Computed values

DD-PBE0 on HSE06 geometries run on low quartz (silica), defect pair of the potassium interstitial and a carbon dopant on an oxygen site, charge +1, spin 1, about C1 symmetry, nucleus: K with 6 O at 2.43 to 2.85 Å and 1 C at 2.75 Å, part of the defect, 2.75 Å from the atom with the most spin (remark: the isotropic part lacks core polarization) finished: A_iso(³⁹K) = 6.43 MHz, b for ³⁹K (A∥ = a + 2b) = 1.09 MHz